Q: What does hybrid DFT (HSE06) give for O on C's site next to S on C's site in 4H-SiC (space group P63mc) (in its lowest form at each charge) (remark: its two charges lie on unlike sites or axes; not checked against measurements)?
A: The defect level E(+2/+1) − E_v, hydrostatic strain with ΔV/V₀ = -1.5% is 2.639 eV, the defect level E(+2/+1) − E_v, hydrostatic strain with ΔV/V₀ = +1.5% is 2.602 eV, the thermodynamic transition level ε(+2/+1) relative to the valence band maximum under -2% biaxial strain in the (001) plane is 2.601 eV, the ε(+2/+1) − E_VBM for the lowest-energy orientation under [100] uniaxial stress at -1% strain is 2.570 eV and the ε(+2/+1) − E_VBM for the lowest-energy orientation under [100] uniaxial stress at +1% strain is 2.582 eV.

Task: estimate the hybrid DFT (HSE06) result for Hf on Al's site next to a vacancy of Al in theta-Al2O3 (space group C2/m) (in its lowest form at each charge) (remark: the spin is unsure; the supercell may bias an open shell's anisotropy; its two charges lie on unlike sites or axes; not checked against measurements).
Answer: defect level E(0/-1) − E_v, hydrostatic strain with ΔV/V₀ = -1.5% 1.312 eV, defect level E(0/-1) − E_v, hydrostatic strain with ΔV/V₀ = +1.5% 1.273 eV, thermodynamic transition level ε(0/-1) relative to the valence band maximum under -2% biaxial strain in the (001) plane 1.011 eV, thermodynamic transition level ε(0/-1) relative to the valence band maximum under +2% biaxial strain in the (001) plane 1.631 eV, CTL (0/-1) referenced to the valence band edge at -1% strain, uniaxial loading along [100] 1.184 eV and CTL (0/-1) referenced to the valence band edge at +1% strain, uniaxial loading along [100] 1.404 eV

Task: estimate the hybrid DFT (HSE06) result for the Y-C pair (Y(Zr)–C(O)) in HfZrO4 (space group Pc) (ordered alloy, lowest-energy configuration for each charge state) (remark: the supercell may bias an open shell's anisotropy; its two charges lie on unlike sites or axes; not checked against measurements).
Answer: defect level E(+2/+1) − E_v, hydrostatic strain with ΔV/V₀ = -1.5% 2.945 eV, defect level E(+2/+1) − E_v, hydrostatic strain with ΔV/V₀ = +1.5% 3.057 eV, thermodynamic transition level ε(+2/+1) relative to the valence band maximum under -2% biaxial strain in the (001) plane 2.993 eV, thermodynamic transition level ε(+2/+1) relative to the valence band maximum under +2% biaxial strain in the (001) plane 3.022 eV, CTL (+2/+1) referenced to the valence band edge at -1% strain, uniaxial loading along [100] 2.938 eV and CTL (+2/+1) referenced to the valence band edge at +1% strain, uniaxial loading along [100] 3.062 eV

Task: estimate the hybrid DFT (HSE06) result for Cd incorporated on the Sn sublattice in rutile SnO2 (lowest-energy configuration for each charge state) (remark: the supercell may bias an open shell's anisotropy; not checked against measurements).
Answer: defect level E(-1/-2) − E_v, hydrostatic strain with ΔV/V₀ = -1.5% 1.415 eV, defect level E(-1/-2) − E_v, hydrostatic strain with ΔV/V₀ = +1.5% 1.263 eV, thermodynamic transition level ε(-1/-2) relative to the valence band maximum under -2% biaxial strain in the (001) plane 1.557 eV, thermodynamic transition level ε(-1/-2) relative to the valence band maximum under +2% biaxial strain in the (001) plane 1.296 eV, CTL (-1/-2) referenced to the valence band edge at -1% strain, uniaxial loading along [100] 1.345 eV and CTL (-1/-2) referenced to the valence band edge at +1% strain, uniaxial loading along [100] 1.319 eV